{"compound": "hexagonal BP", "space_group": "P63/mmc", "system": "-1% [1-100] uniaxial strain", "method": "rev-vdW-DF2", "a-axis lattice constant [Å]": 3.188, "c [Å]": 7.099, "crystal density [g/cm³]": 2.206, "⟨dNN⟩ [Å]": 1.841, "smallest first-neighbour distance of phosphorus [Å]": 1.841, "maximum first-shell bond length around phosphorus [Å]": 1.849, "expt.": "unstrained BP (zincblende, F-43m): density 2.94 g/cm³"}